{"compound": "dicobalt phosphide", "space_group": "I4/mmm, tetragonal", "method": "DFT-LDA", "remark": "doubtful", "density of states N(E) averaged over approximately E_F ± 0.4 eV [states/eV per atom]": 0.682}
{"compound": "Pt3Rh2CuAl6", "space_group": "Cmmm, orthorhombic", "method": "DFT (PBEsol)", "density of states N(E) averaged over approximately E_F ± 0.4 eV [states/eV per atom]": 0.309}
{"compound": "Os2Au5Si", "space_group": "Pbam, orthorhombic", "method": "MS0", "density of states N(E) averaged over approximately E_F ± 0.4 eV [states/eV per atom]": 0.594}
{"compound": "HfTaSi4C6", "space_group": "Cm, monoclinic", "method": "hybrid DFT (HSE06)", "density of states N(E) averaged over approximately E_F ± 0.4 eV [states/eV per atom]": 0.223}
{"compound": "TaIr3Al2", "space_group": "P6_3/mmc, hexagonal", "method": "hybrid DFT (HSE06)", "density of states N(E) averaged over approximately E_F ± 0.4 eV [states/eV per atom]": 0.329}
{"compound": "CrMoB8", "space_group": "Pmn21", "system": "at 8 GPa", "method": "vdW-DF-cx", "density of states N(E) averaged over approximately E_F ± 0.4 eV [states/eV per atom]": 0.109}
{"compound": "Ba3Sr3Ir3Al2Ga", "space_group": "Cm, monoclinic", "system": "uniaxial strain ∥ [010]: -1.6%", "method": "DFT (PBEsol)", "density of states N(E) averaged over approximately E_F ± 0.4 eV [states/eV per atom]": 0.826, "strain energy E_s [meV atom⁻¹]": 0.803, "uniaxial stress (+ tensile, − compressive) [GPa]": -0.500}
{"compound": "Ag2Sn3Pb", "space_group": "Pn-3m, cubic", "system": "lattice parameters set to Cu2Sn3Pb values", "method": "LDA (VWN)", "remark": "doubtful", "density of states N(E) averaged over approximately E_F ± 0.4 eV [states/eV per atom]": 0.533}
{"compound": "AgZr3C2", "space_group": "P6_3/mmc, hexagonal", "method": "DFT (r2SCAN)", "density of states N(E) averaged over approximately E_F ± 0.4 eV [states/eV per atom]": 0.531}
{"compound": "CaZrN2", "space_group": "Imma, orthorhombic", "method": "DFT (PBEsol)", "density of states N(E) averaged over approximately E_F ± 0.4 eV [states/eV per atom]": 0.135, "total energy with respect to the R-3m-ordered phase [meV atom⁻¹]": 124.4}
{"compound": "Mn2Rh5Cu", "space_group": "I4/mmm, tetragonal", "system": "at 16 GPa", "method": "r2SCAN-L", "remark": "not the ground state", "density of states N(E) averaged over approximately E_F ± 0.4 eV [states/eV per atom]": 1.131, "max. atomic spin moment m_s [Bohr magnetons]": 3.048}
{"compound": "Sn5ZnSe3Te3", "space_group": "P3m1, trigonal", "method": "DFT (r2SCAN)", "density of states N(E) averaged over approximately E_F ± 0.4 eV [states/eV per atom]": 0.127}